DFT results

ordered MoS1.4Se0.2Te0.4 (space group Cm), 2D slab, layer count 1 by HISS -> calculated band-gap energy 2.00 eV
PtAu3 (space group P-6m2) by HISS -> calculated band-gap energy 0.00 eV
Ta2WAl (space group P4/mmm), (110)-oriented surface, film thickness 9.4 Å by r²SCAN -> calculated band-gap energy 0.00 eV
IrNiO4 (space group P2/c), (001)-oriented surface, film thickness 10.0 Å by DFT-LDA -> calculated band-gap energy 0.00 eV
Li2AgAsS4 (space group I-42m), (100)-oriented surface, film thickness 5.5 Å by HSE -> calculated band-gap energy 3.17 eV
WNi2 (space group P6/mmm), (10-10)-oriented surface, film thickness 10.5 Å by HSE -> calculated band-gap energy 0.00 eV
In3Al2PAs4 (space group Imm2), (100) surface, 8.3 Å film by HSE -> calculated band-gap energy 1.70 eV
Ag3AuS2 (space group Ibam), (010)-oriented surface, film thickness 19.0 Å by MS1 -> calculated band-gap energy 1.25 eV
CrNi4 (space group I4/m), (110) surface, 11.7 Å film by HLE17 -> calculated band-gap energy 0.00 eV
ZrMn6Ge6 (space group P6/mmm), (10-11) surface, 11.5 Å film by GGA-PBEsol -> calculated band-gap energy 0.00 eV
ordered AcLa2O4I0.5Br0.5 (space group I4/mmm) by HSE -> calculated band-gap energy 4.09 eV
LiMgCdScTe4 (space group C2) by GGA-PBEsol -> calculated band-gap energy 1.78 eV
La2IrAg (space group R-3m), (11-20) surface, 8.4 Å film by vdW-DF-cx -> calculated band-gap energy 0.00 eV
Pt2Ni (space group I4_1/amd), (001)-oriented surface, film thickness 22.8 Å by MS-B86bl -> calculated band-gap energy 0.00 eV
Pd8AuIn2 (space group Immm), (001) surface, 18.0 Å film by HISS -> calculated band-gap energy 0.00 eV
WMo4Al (space group P-1) by TM -> calculated band-gap energy 0.00 eV
TiTa2NbC4 (space group P4mm), (110)-oriented surface, film thickness 11.0 Å by r2SCAN+SOC -> calculated band-gap energy 0.00 eV
V4Mo5 (space group C2/m) by HSE -> calculated band-gap energy 0.00 eV
ordered Hg0.2Zn0.8S0.4Te0.6 (space group R3m), (11-20)-oriented surface, film thickness 4.1 Å by HSE -> calculated band-gap energy 3.11 eV
Pd6CuAl2 (space group Fmmm), (001) surface, 12.1 Å film by HSE03 -> calculated band-gap energy 0.00 eV
In6GaBi2 (space group C2/m), (100)-oriented surface, film thickness 9.2 Å by HISS -> calculated band-gap energy 0.00 eV
Ti2PdN (space group P63/mmc), (11-20) surface, 5.9 Å film by r2SCAN+D3(BJ)-ATM -> calculated band-gap energy 0.00 eV
Hf5In3 (space group P4/mmm), (110)-oriented surface, film thickness 6.5 Å by HSE -> calculated band-gap energy 0.00 eV
TaMo2S6 (space group Cm), 2D slab, layer count 1 by HISS -> calculated band-gap energy 0.00 eV